dielectric-dependent PBE0 predicts that the a-Ga0.8Ge0.2O1.6/GaN insulator-semiconductor interface (remark: a learned potential made the glass) has a calculated insulator gap of 4.82 eV.

r2SCAN+rVV10 gives a TeO2 (110) (P4_12_12)/CeO2 (111) (Fm-3m) stack a work of separation of 0.563 J/m², a shortest distance across of 2.19 Å and an interface dipole of -0.258 eV.

r2SCAN+rVV10 predicts that a Ga2Te5 (121) (I4/m)/Sb2AsS2 (20-1) (C2/m) stack has a work of separation of 0.375 J/m², a shortest distance across of 2.61 Å and an interface dipole of 0.314 eV.

r2SCAN+rVV10 with HSE06 band edges gives MgSe (100) (Fm-3m) grown on BaTiO3 (11-20) (R3m) a valence offset (film less substrate) of 2.85 eV and a conduction offset (film less substrate) of 1.72 eV.

r2SCAN+rVV10 predicts that the interface between Pt (001) and baddeleyite-structured ZrO2 (−111) has a spacing of 1.57 Å.

r2SCAN+rVV10 gives Fm-3m LaS(100) on Pnma Nb2C(100) a work of separation of 2.09 J/m², a shortest distance across of 2.45 Å and a contact potential of -1.51 eV.

r2SCAN+rVV10 with HSE06 band edges predicts that CaMoO4 (001) (I4_1/a) covered by YPt2 (100) (Fd-3m) (remark: this method failed a lab check: a barrier's change between two metals on one substrate) has an electron barrier of 0.438 eV and a hole barrier of 4.38 eV.

r2SCAN+rVV10 predicts that a V2GaC (0001) (P6_3/mmc)/Cu (111) (Fm-3m) stack, fit 3 has a work of separation of 4.27 J/m², a shortest distance across of 2.40 Å and a contact potential of 0.0160 eV.

r2SCAN+rVV10 predicts that a Pd3Te2 (010) (Cmcm)/W (111) (Im-3m) stack, fit 4 has a work of separation of 3.63 J/m², a shortest distance across of 2.61 Å and a contact potential of 0.488 eV.

r2SCAN+rVV10 with HSE06 band edges predicts that ZnSiAs2 (110) (I-42d) grown on AlInP2 (100) (P-4m2) [zincblende (110)], fit 2 has a valence offset (film less substrate) of 0.569 eV and a conduction offset (film less substrate) of 0.0757 eV.

r2SCAN+rVV10 with HSE06 band edges gives BN (0001) (P6_3/mmc) grown on DyNiSb (110) (F-43m) (remark: 4f levels left out) a valence offset (film less substrate) of -3.78 eV and a conduction offset (film less substrate) of 1.31 eV.

r2SCAN+rVV10 gives Fm-3m Al(110) on Pm-3m Ca3PN(110) (remark: this method failed a lab check: work of separation) a work of separation of 2.01 J/m².

r2SCAN+rVV10 gives monolayer GeS on Td-WTe2 a unrelaxed work of separation of 0.306 J/m², a spacing of 3.21 Å, a work function of the contact of 4.69 eV and a change of vacuum level on adding the sheet of 0.0779 eV.

HSE06 + SOC gives the junction between GaSb and AlSb, (001) orientation, at the in-plane lattice constant of GaSb an electron barrier from the first layer into the second of 0.417 eV, a hole barrier from the first layer into the second of 0.450 eV, a calculated first layer's gap of 0.589 eV and a calculated second layer's gap of 1.46 eV. Experimentally, the interface of GaSb with AlSb has a conduction band offset of 0.51 eV (in size, (100) face, AlSb on GaSb(100), photoemission) and a valence band offset of 0.4 eV (in size).

r2SCAN+rVV10 gives I4/mmm MoSi2(101) on R-3c NaNO3(0001) a shortest distance across of 1.61 Å and an interface dipole of 1.55 eV.

r2SCAN+rVV10 gives a Mo (110) (Im-3m)/Bi2Al4O9 (001) (Pbam) stack a shortest distance across of 2.10 Å and an interface dipole of 1.22 eV.

r2SCAN+rVV10 with HSE06 band edges predicts that MgCl2 (0001) (P-3m1) grown on Ba3Nb2O8 (0001) (R-3m) has a valence offset (film less substrate) of -3.27 eV and a conduction offset (film less substrate) of -2.46 eV.

r2SCAN+rVV10 predicts that a BaAu2O4 (112) (I4_1/a)/HoAuSn (110) (F-43m) stack has a work of separation of 4.30 J/m², a shortest distance across of 2.06 Å and an interface dipole of 0.741 eV.

r2SCAN+rVV10 with HSE06 band edges predicts that the antimonene/MoSi2N4 vdW heterojunction (remark: this method failed a lab check: barrier for holes) has a hole barrier from the lower sheet into the upper of -1.15 eV.

r2SCAN+rVV10 with HSE06 band edges predicts that ZrMo2O8 (20-1) (C2/c) grown on PbI2 (0001) (P6_3mc) has a valence offset (film less substrate) of -2.48 eV and a conduction offset (film less substrate) of -0.352 eV.

r2SCAN+rVV10 with HSE06 band edges predicts that KN3 (001) (I4/mcm) grown on PbS (100) (Fm-3m) has a valence offset (film less substrate) of -2.94 eV and a conduction offset (film less substrate) of 2.14 eV.

r2SCAN+rVV10 predicts that I4/mmm In(101) on Pbcn FeAl3Si2(110), fit 3 has a work of separation of 1.60 J/m², a shortest distance across of 2.64 Å and a contact potential of -0.408 eV.

r²SCAN predicts that Ti4N (space group P2/m) has a net magnetic moment of 0.00 μB per atom.

r2SCAN+rVV10 with HSE06 band edges gives ZrS3 on GaSe an electron barrier from the lower sheet into the upper of -1.25 eV.